Q: What does r2SCAN give for an In atom (bonded to 5 O; 2.60 Å from the defect) at interstitial H (charge -1; as a hydroxyl; nearest metals Zn at 2.5 Å, Zn at 2.6 Å, In at 2.6 Å, In at 2.6 Å and In at 2.8 Å) in amorphous InZnO_x (In/Zn = 2/1) (remark: not checked against measurements; a learned potential made the glass; it may ionize in a larger cell; metals trap two of the electrons, and in HSE06 such forms are almost never as stable as charge +1; includes a lasting rearrangement of the glass; without the cell's charged background, about 0.2 eV higher per unit of positive charge; with the core hole its sign may differ)?
A: The initial-state In 1s core-level binding energy shift relative to the In average in the defect-free film is -0.03 eV and the initial-state ΔBE(In 1s) vs. the same atom without the defect is 0.07 eV.

Q: What does PBEsol + non-self-consistent spin-orbit coupling on rescaled r2SCAN geometries give for an unsupported (110) film with a thickness of 0.73 nm, made of silver (Fm-3m) (conduction along [1-10] at 300 K, 5 atomic planes thick) (remark: not checked against measurements)?
A: The G_ball/W (ΔEF = -0.2 eV) is 8.79 G₀/nm, the G_ball/W (ΔEF = -0.1 eV) is 8.93 G₀/nm, the G_ball/W (ΔEF = +0.1 eV) is 9.14 G₀/nm and the G_ball/W (ΔEF = +0.2 eV) is 8.97 G₀/nm.